AgGeF6 in P-1
functional: WC
E_f: -1.98 eV atom⁻¹